Simulation summary

## amorphous Si3N4 substrate covered with NH2 at 4.3 per nm² and NH at 4.3 per nm², etch step (*N)3Si(NH2) + HCl(g) → (*N)2SiCl(NH2) + *NH (HCl breaking the Si-N back bond), scission of the 1.77 Å bond at the Si with starting Si-N bonds of 1.72, 1.75, 1.77 and 1.77 Å, in-plane cell area 1.16 nm²
r²SCAN+rVV10 results
remark: its edge-sharing tetrahedra may be unusually reactive; one patch of a glass that a learned potential made; one site of one small amorphous model; the surface is metastable, as it has a lower form
calculated gap between the highest occupied and lowest unoccupied levels of the thin slab, surface states included, after the step and loss of any gaseous product: 3.89 eV

## gas-phase DEA channel SbH2(SiH3) + e⁻ → SbH2⁻ + SiH3
ωB97M-V//ωB97X-D3(BJ) results
remark: not checked against measurements
thermochemical threshold Eth(0 K): 1.15 eV

## hafnium adatom on free-standing single-layer 1T-PtSe2
HSE06 results
remark: the same atoms are lower as another defect; such sites, shapes and spins missed their lab check
nearest-neighbour Hf–Se distance in charge state 0: 2.44 angstrom
Bader charge of the Hf atom in charge state 0: 1.98 e
total spin moment, charge state -1: 1 μ_B
nearest-neighbour Hf–Se distance in charge state -1: 2.45 angstrom
Bader charge of the Hf atom in charge state -1: 1.98 e

## α-quartz SiO2, Sn_Si-Vac_O, in the q = +2 charge state
r2SCAN results
remark: such values missed their lab check; an unsure alignment
defect-induced change in the 1s binding energy of one oxygen atom 2.4 Å from the center of the defect (initial-state model, relative to the perfect crystal): 1.74 eV
defect-induced change in the 1s binding energy of one oxygen atom 2.7 Å from the center of the defect (initial-state model, relative to the perfect crystal): 1.70 eV
initial-state O 1s core-level binding-energy shift relative to the perfect crystal (single atom 2.9 Å from the defect center, lower value of the 2 inequivalent sites at that distance): 1.54 eV
initial-state O 1s core-level binding energy shift relative to the pristine crystal for an atom 2.9 Å from the defect center (higher value of 2 inequivalent site types at that distance): 1.79 eV
defect-induced change in the 2p binding energy of one silicon atom 2.9 Å from the center of the defect (initial-state model, relative to the perfect crystal): 2.26 eV
defect-induced change in the 1s binding energy of one oxygen atom 3.0 Å from the center of the defect (initial-state model, relative to the perfect crystal): 1.78 eV

## parallel-stacked bilayer BN (Ab Bc registry), under a normal load of 8 GPa, stacking sequence read from the bottom, uppercase = anion
r²SCAN+rVV10 results
remark: not checked against measurements
distance from the top atomic plane of the lower layer to the bottom atomic plane of the upper layer: 2.917 angstrom
change in electrostatic potential from the bottom vacuum to the top vacuum: 288.9 mV
interlayer shear mode of rigid layers: 62.6 cm^-1
interlayer breathing mode of rigid layers: 165.4 cm^-1
change in average atomic-site electrostatic potential from the bottom layer to the top layer: 280.5 mV
electron transfer from the bottom layer to the top layer: -8.59 ×10¹² cm⁻²

## Mg in place of one Al atom 4.2 Å below the Al/Ni-terminated NiAl(110) surface
r²SCAN+rVV10 on rescaled rev-vdW-DF2 geometries results
remark: the same calculation in rev-vdW-DF2 missed its lab check on pure metals
Mg_Al defect formation energy with chemical potentials from solid Mg and solid Al: 1.05 eV

## rhombohedral ZnInGaO4 [R3m], Pt_Zn center, modeled as ordered, 1 x 10^20 defects per cm^3 of charge +2 and 2 unpaired spins, ignoring phonon scattering by free carriers, mean over all directions
HSE06 (partly with r²SCAN force constants) + T-matrix and Boltzmann transport results
remark: the same calculation in r2SCAN missed its lab check on dopants that give free carriers; leaves out scattering by the defect's spin or reorientation; the real, disordered material conducts heat much less well
κ_lat at 300 K with the defects modeled as pure mass disorder: 19.2 W/m-K

## amorphous multicomponent oxide with In, Ga and Zn cations in a mole ratio of 10:1:1, Zn atom (neighbours O at 1.89, 1.96, 1.97 and 1.98 Å; nearest metal In at 2.91 Å), defect-free, melt-quenched sample 3
LAK ΔSCF on r²SCAN geometries results
remark: not checked against measurements; a learned potential made the glass
Zn 2p core-level binding energy shift relative to the Zn average in the defect-free film: -0.01 eV